Computed values

At the r²SCAN level, an In atom (bonded to 6 O at 2.04 to 2.62 Å) in amorphous phase of In-Ga-Zn-O with 1:3:2 cation stoichiometry (quenched sample no. 5, free of defects) (remark: such values missed their lab check, which had only other elements; a learned potential made the glass) shows a ¹¹⁵In NQCC (C_Q) of -228 MHz and an asymmetry parameter of the nuclear quadrupole interaction of 0.78. At the LAK on r2SCAN geometries level, an In atom (bonded to 6 O; 3.77 Å from the defect) at an O vacancy (charge 0; the missing O was bonded to 1 In and 3 Zn; nearest metals Zn at 1.7 Å, In at 1.9 Å, Zn at 2.1 Å, Zn at 2.4 Å and Zn at 3.2 Å) in amorphous InZnO_x (In/Zn = 1/3) (remark: such values missed their lab check, which had only other elements; a learned potential made the glass; it may ionize in a larger cell) shows a ¹¹⁵In NQCC (C_Q) of -116 MHz. According to r²SCAN, an In atom (bonded to 5 O; to 6 O without the defect; 2.32 Å from the defect) at an O vacancy holding one H (charge +1; as H on metal; the missing O was bonded to 1 In and 3 Zn; nearest metals Zn at 1.6 Å, Zn at 2.3 Å, In at 2.3 Å, Zn at 2.9 Å and Zn at 3.6 Å) in amorphous In-Zn oxide (In:Zn = 1:2) (remark: such values missed their lab check, which had only other elements; a learned potential made the glass; includes a lasting rearrangement of the glass; the sign means little, as η is near 1) has a ¹¹⁵In NQCC (C_Q) of 283 MHz and an asymmetry parameter of the nuclear quadrupole interaction of 0.98. At the HSE06 on r2SCAN geometries level, an In atom (bonded to 5 O; 2.56 Å from the defect) at interstitial H (charge -1; as H on metal; nearest metals Zn at 1.7 Å, Zn at 1.7 Å, In at 2.6 Å, Ga at 3.3 Å and Zn at 3.3 Å) in amorphous form of InGaZnO4 (remark: such values missed their lab check, which had only other elements; a learned potential made the glass; usually not the lowest form at this charge) shows a ¹¹⁵In NQCC (C_Q) of -350 MHz. According to LAK on r2SCAN geometries, an In atom (bonded to 6 O; 3.72 Å from the defect) at interstitial H (charge +1; as a hydroxyl; nearest metals Ga at 2.4 Å, In at 2.6 Å, In at 2.6 Å, Zn at 2.7 Å and In at 2.8 Å) in amorphous phase of In-Ga-Zn-O with 3:1:2 cation stoichiometry (remark: such values missed their lab check, which had only other elements; a learned potential made the glass) has a ¹¹⁵In NQCC (C_Q) of 259 MHz. At the r²SCAN level, an In atom (bonded to 5 O at 2.06 to 2.21 Å) (the highest in coupling of 3 such) in amorphous In-Ga-Zn oxide (In:Ga:Zn = 10:1:1) (defect-free, quenched sample 1) (remark: such values missed their lab check, which had only other elements; a learned potential made the glass; the sign means little, as η is near 1) shows a ¹¹⁵In NQCC (C_Q) of 258 MHz and an asymmetry parameter of the nuclear quadrupole interaction of 0.97. At the LAK on r2SCAN geometries level, an In atom (bonded to 5 O; 3.70 Å from the defect) at interstitial H (charge +1; as a hydroxyl; nearest metals Ga at 2.3 Å, Ga at 2.5 Å, Zn at 2.7 Å, Ga at 3.3 Å and In at 3.3 Å) in amorphous phase of In-Ga-Zn-O with 2:1:2 cation stoichiometry (remark: such values missed their lab check, which had only other elements; a learned potential made the glass; includes a lasting rearrangement of the glass) shows a ¹¹⁵In NQCC (C_Q) of -182 MHz. At the LAK on r2SCAN geometries level, an In atom (bonded to 6 O at 2.10 to 2.37 Å) in amorphous phase of In-Ga-Zn-O with 2:1:1 cation stoichiometry (quenched sample no. 5, free of defects) (remark: such values missed their lab check, which had only other elements; a learned potential made the glass) shows a ¹¹⁵In NQCC (C_Q) of -224 MHz.